With optB86b-vdW on r²SCAN geometries, we obtain for Zn on N's site in MoN in Pnma (remark: not checked against measurements; the perfect host can distort, which makes this less sure) a dissolution energy of Zn with bulk Zn and N₂ as reference states of 5.26 eV.